DFT results

When Si3 Y1 (I4/mmm) is calculated with r2SCAN+rVV10, the electronic density of states near the Fermi level (within about 0.4 eV) is 0.334 states/eV per atom.
We ran PBEsol on Pt substituting for Au in AuNiSb (F-43m) (1 in 8) and found that its electronic density of states near the Fermi level (within about 0.4 eV) is 0.564 states/eV per atom.